{"formula": "tetragonal perovskite lead titanate", "case": "Br on the O site (Br_{O}), on the 1b site with 1 Ti neighbours at a mean 1.76 Å", "xc": "DD-RSH-CAM", "remark": "this method missed its lab check on levels", "ZPL energy for hole capture by the 0 charge state [eV]": 2.40, "lattice relaxation energy for hole capture by the 0 charge state [eV]": 0.96, "mean phonon energy E_ph for capture of a hole by the 0 charge state [meV]": 84, "lower bound on the Huang–Rhys factor S for hole capture in charge state 0": 11.5, "classical barrier ΔE_b for non-radiative hole capture in the 0 charge state [eV]": 0.53, "emission peak energy for radiative hole capture in charge state 0 [eV]": 1.43}
{"formula": "diamond-cubic Ge", "sg": "Fd-3m", "case": "Cu on Ge's site, at the measured lattice, charge -2, spin 1/2, about Cs symmetry, nucleus: Cu with 4 Ge at 2.30 to 2.35 Å, part of the defect, 2.35 Å from the atom with the most spin", "xc": "HSE", "remark": "transition-metal guests' couplings missed their lab check; probably depends on the cell's size; sensitive to the k-mesh; rough, as it's sensitive to the k-mesh; the orbital term is left out, and may be large", "axial hyperfine parameter b of copper-63 (A∥ = a_iso + 2b) [MHz]": 53.1}